First-principles data

DD-PBE0 on HSE06 geometries gives the hydrogen-gallium pair (H<sub>i</sub>–Ga<sub>Si</sub>) in zincblende Si<sub>0.5</sub>Ge<sub>0.5</sub> (space group F-43m) (an ordered alloy, charge -1, spin 1/2, about Cs symmetry, nucleus: Si with 4 Ge at 2.38 to 2.40 Å, 8.23 Å from the atom with the most spin) (remark: this charge is never the stable one; probably depends on the cell's size) a net spin on the atom (in its Voronoi cell) of 0.011 electrons.